DFT results

ZnRe2O8 (zinc perrhenate) in P-3m1 was studied in r2SCAN+rVV10, where its volume per atom equals 15.4 Å³/atom.

Within r2SCAN, ZrTi2N(100) surface in Cmmm is found to have a surface energy γ of 1.97 J m-2.

Ba2ThHf6O16 in R-3 was studied in HSE06, where its calculated E_gap equals 5.81 eV.

Ti8O9 in C2/m was studied in r2SCAN, where its volume per atom equals 9.9 Å³/atom.

Within r2SCAN, BaTi2O5 (BT2) in C2 is found to have an elongation ratio of the Wulff shape of 1.14 and a ΔE_f (5 nm particle) of -3.292 eV per atom.

Within G0W0 from r2SCAN, with spin-orbit coupling where it matters, at 300 K, Y2Te3 (diyttrium tritelluride) in Fddd (start: r²SCAN, carriers: electrons) is found to have a G0W0 electron density-of-states effective mass of 0.93 mₑ.

Within r2SCAN, ErMo2Al4 in I4/mmm (remark: 4f levels left out) is found to have a calculated E_gap of 0.00 eV.

Within r2SCAN, Mn5Co6Ga in Cmmm is found to have a volume per atom of 11.4 Å³/atom.

Within r2SCAN+rVV10, Bi6WO12 in R-3 is found to have an energy of the next band above the CBM at the same k-point, relative to the CBM of 0.38 eV, a minimum energy spacing between the highest and second-highest valence bands near the band edge of 0.00 eV, a lowest hole effective mass in any crystal direction of 0.85 mₑ, an effective hole mass m_h* along the direction of largest mass of 3.63 mₑ, a depth of the highest opposite-spin valence state below the valence band maximum of 0.00 eV and a splitting between the top two valence bands at the VBM of 0.00 eV.

TaNi5(131) surface in Cmmm (without spin polarization) was studied in r2SCAN, where its work function φ equals 4.98 eV.

Within r2SCAN, Ru2Ir5(10-14) surface in R-3m is found to have a surface energy γ of 2.79 J m-2.

The (110) surface of AuZnGa in F-43m was studied in r2SCAN, where its surface energy γ equals 0.94 J m-2.

An As-for-O substitution (As_{O}) in BaTi4(PO4)6 in R-3 was studied in the study of a defect (r2SCAN, along one configuration coordinate), where its full width at half-maximum (FWHM) of the defect-related PL band at 300 K equals 0.62 eV and its Huang–Rhys parameter S of the defect center equals 9.6.

KY2CuS4 in Cmcm was studied in r2SCAN+rVV10, where its lowest hole effective mass in any crystal direction equals 0.42 mₑ, its effective hole mass m_h* along the direction of largest mass equals 5.15 mₑ, its depth of the highest opposite-spin valence state below the valence band maximum equals 0.00 eV and its splitting between the top two valence bands at the VBM equals 0.17 eV.

Within BEEF-vdW, on RPBE's structures, RhBiSb(100) surface in P21/c is found to have an E_ads(H) from BEEF-vdW of 0.03 eV, an E_ads of OOH (BEEF-vdW) of 3.48 eV and a ΔΔE_ads(H − OOH) from DFT with BEEF-vdW of -3.45 eV.

CuIn8(PF6)7F6 in P1 was studied in r2SCAN, where its E_f equals -2.58 eV per atom.

Y5Si4 in P21/c was studied in r2SCAN, where its G-modulus equals 44 GPa and its tensile modulus equals 111 GPa.

LaScCu4(10-12) surface in P6/mmm was studied in r2SCAN, where its adsorption energy of intact CH4 (r²SCAN) equals -0.17 eV.

Within HSE06 with independent particles, NbVO5 in Pnma (wavelength: 350) is found to have an ion-clamped IPA dielectric constant computed on HSE06 bands of 4.18 and an Abbe number from the HSE06 band structure of 15.0.

Within r2SCAN, a neutral missing Cu atom (V_{Cu}) in Tl2Cu2GeTe4 in Ibam (at the Cu-rich extreme) is found to have a defect formation energy of 0.18 eV.

Mn2Co2GaGe in Pmc21 was studied in r2SCAN (remark: the magnetic order is undecided), where its magnetization M equals 1.49 μ_B/atom.

Zr4MoZn3 in P4/mmm was studied in r2SCAN, where its γ (most stable face and termination) equals 1.34 J m-2 and its electron work function for the energetically most favorable surface orientation and termination equals 3.28 eV.

Sr2CeO4 (distrontium cerium oxide) in Pbam was studied in r2SCAN+rVV10, where its G-modulus equals 51 GPa and its tensile modulus equals 132 GPa.

Within r2SCAN, Nb3W2B6(111) surface in Cmmm is found to have a surface energy γ of 2.67 J m-2.

Sr15CaSc32O64 in Fmm2 was studied in HSE06, where its calculated E_gap equals 4.47 eV.

Within r2SCAN, Cs3BiSe3(100) surface in P213 is found to have an IP of 3.95 eV.

Within r2SCAN, half-Heusler LiMgSb in F-43m is found to have a bulk modulus B_0 of 38 GPa.

Within PBEsol, Na3Ir4Ge4 in I-43m is found to have an E_f of -0.28 eV per atom.

Within r2SCAN, Lu8PdGe3O20 in P1 is found to have a density of 8.12 g/cm3, a decomposition energy (negative if stable) of 104 meV per atom and an atomisation energy per atom of 6.28 eV per atom.

Within HSE06, BaGa12O19 (barium hexagallate) in P63mc is found to have an E_f of -2.03 eV per atom.

K2GeSe3(111) surface in P-1 was studied in r2SCAN+rVV10 (remark: perhaps lowered by a distortion), where its surface energy γ equals 0.25 J m-2.

Cd4ZnTe5 in R3m was studied in DD-r2SCANH with spin-orbit coupling, where its DD-r²SCANH direct–fundamental gap difference E_g,dir − E_g equals 0.00 eV.